Calculated properties

Calculations on the (001) cubic HfOS surface in P2_13 (d_slab = 11.3 Å) with HSE06@PBE yield a VBM depth below vacuum of 5.74 eV.